[r²SCAN] amorphous InGaZnO4 of low density (5.24 g/cm³), O atom (bonded to 2 In and 1 Ga; 2.70 Å from the defect) at an O vacancy holding two H (charge 0; as two H on metals; the missing O was bonded to 2 Ga and 2 Zn; nearest metals Ga at 1.8 Å, Zn at 2.1 Å, Ga at 2.7 Å, Zn at 2.7 Å and Zn at 3.6 Å) (remark: such values missed their lab check; a learned potential made the glass; includes a lasting rearrangement of the glass): quadrupole coupling C_Q of ¹⁷O = 4.49 MHz, field-gradient asymmetry η = 0.59